Crystal	Case	Functional	Remark	Result
gaseous Al(NMe3)	name: (trimethylamine)aluminium	binary-encounter-Bethe (BEB) theory on G0W0 levels//ωB97X-D3(BJ)	not checked against measurements	k_ion (Maxwellian electrons, k_BT = 2 eV) 5.7e-15 m³/s; k_ion (Maxwellian electrons, k_BT = 3 eV) 1.8e-14 m³/s; k_ion (Maxwellian electrons, k_BT = 5 eV) 5.6e-14 m³/s; k_ion (Maxwellian electrons, k_BT = 10 eV) 1.7e-13 m³/s
ligand-dissociation step Al(acac)(CH3)* → Al(acac)* + CH3* over Ru(10-11)	acac: acetylacetonate	rev-vdW-DF2	-	length of the breaking Al-C bond in the transition state 2.66 Å; ν_imag of the transition state (magnitude, slab frozen) 133 cm⁻¹; net QTAIM charge on the adsorbate in the transition state 0.24 e; ΔE_ZPE‡ for the forward reaction -0.03 eV
the gas-phase ligand exchange Ni(CH2CHCH2)Cp + Ga(CH3)3 → Ni(CH3)Cp + Ga(CH2CHCH2)(CH3)2	-	PW6B95-D3(BJ)//ωB97X-D3(BJ)	not checked against measurements	enthalpy of reaction at 298 K 107.1 kJ/mol
non-crystalline In–Ga–Zn oxide with [In]:[Ga]:[Zn] = 1:4:1	H atom (neighbours Ga at 1.67 Å (which has 3 O), Ga at 1.71 Å (4 O); nearest O at 2.59 and 2.73 Å) at an O vacancy holding one H (charge +1; as H on metal; the missing O was bonded to 3 Ga; nearest metals Ga at 1.7 Å, Ga at 1.9 Å, Ga at 2.4 Å, Ga at 3.6 Å and Ga at 3.8 Å)	HSE06 on r2SCAN geometries	such values missed their lab check, which had only other elements; a learned potential made the glass	C_Q (e²qQ/h) of ²H 0.082 MHz; quadrupolar asymmetry parameter η_Q 0.24